Simulation summary

HSE06+D3(BJ) predicts that substitutional vanadium on the niobium site (site 1 of 2) in NbWS4 [Cm] (on 1 of 6 sublattice sites) has an electronic DOS in a window of about ±0.4 eV centered on the Fermi energy of 0.128 states/eV per atom, a spin polarization P close to the Fermi level of -62.07 %, a net μ_spin per cell of 5.527 Bohr magnetons and a largest local spin magnetic moment μ_spin of 1.500 Bohr magnetons. PBEsol+DMFT predicts that Mn substituting for Co in TaCo2Al [Fm-3m] (1 in 16) has a highest long-lived on-site d-electron moment in the paramagnetic (PM) phase of 0.743 Bohr magnetons and a max. instantaneous d moment of 1.797 Bohr magnetons. GGA-PBEsol predicts that a (010) slab of Co2PdNi3 [C2/m] (t_film = 11.4 Å) has a γ_surf of 2.70 J m⁻². GAM predicts that PdNiZnIn [F-43m] has a lowest zone-centre optic mode frequency (negative when imaginary) of 143.3 cm-1. HSE06 predicts that the neutral arsenic vacancy (VAs) (next to 3 Ir and 6 Zr) in ZrIrAs [P31m] (27-atom supercell, referenced to the pure elements) (remark: doubtful: it includes the strain energy of another functional's geometry) has an energy of formation of 2.82 eV. GGA-PBEsol gives ordered Cd0.8Zn0.2Se0.4S0.6 [P1] an average electron effective mass of 0.09 m_e. GGA-PBEsol predicts that the (110) surface of Sc2SbTe [P4/mmm] (14.5 Å film) has a γ_surf of 0.52 J m⁻². PBEsol+D3(BJ) predicts that Bi4STeSe4 [Cm] (remark: doubtful: it includes the strain energy of another functional's geometry) has a mixing energy relative to Bi4STe5 and Bi4SSe5 in the Cm structure of -5.238 meV per atom.